gas-phase dissociative ionization e⁻ + Si(OH)3(OMe) → Si(OH)2(OMe)⁺ + OH + 2 e⁻
functional: B2GP-PLYP-D3(BJ)//ωB97X-D3(BJ)
remark: not checked against measurements
thermodynamic threshold energy at 0 K: 12.24 eV

AlF3/α-AlF3(01-12) with one AlF3 unit added, reaction Al* + 3 F* + CH3SH(g) → AlF2(SCH3)(g) + HF(g) at the added Al atom (originally bonded to 5 F), 1.92 nm² cell
functional: r²SCAN+rVV10
remark: this method missed its lab check on which materials etch
ΔE_rxn per atom removed (overall reaction): 4.23 eV

Σ11 (113)[1-10] symmetric tilt grain boundary in CsCl-type RuAl
functional: r2SCAN
remark: not checked against measurements
work of separation into two free surfaces: 3.83 J/m²

monoclinic hafnium oxide, interstitial N atom adjacent to an interstitial H atom, net spin 0 μB at charge +2 and 1 μB at charge +1, in a metastable form at charge +1
functional: HISS + one-dimensional multiphonon theory with HSE06 coupling
remark: one charge is never the lowest (negative U); from an extrapolated curve; near or past the s-wave limit, so it only shows fast capture; such values missed their lab check badly, and real capture can be far faster
direct multiphonon electron capture cross-section at 300 K, charge state +2: 1.8e-13 cm²